First-principles data

With RPBE//rev-vdW-DF2, we obtain for the reaction Mo(N(CH3)2)4* → Mo(N(CH3)2)3* + N(CH3)2* on Mo(321) (remark: no saddle, as the path falls straight to the products) an E_max(proposed path) − E(adsorbed reactant) of 0.15 eV and an E_a,app along the proposed path (gas-phase reactant as reference) of -0.80 eV.
With ωB97M-V/SMD//B3LYP-D4, we obtain for the second transition state in the aqueous oxidation of the Si-Si bond of Si(SiH3)F2-SiH3 (a cluster model of silicon) by Cl2 (3 further explicit waters, etchant at 1 mol/L, multistep oxidation; at this point: Si-Cl forms, Si-Si breaks and Cl-Cl breaks) a Si(central)–Si(leaving) Wiberg index of 0.83, an intrinsic atomic orbital (IAO) charge on the Si center of 1.19 e and an IAO charge q(Si) of the leaving atom of 0.26 e.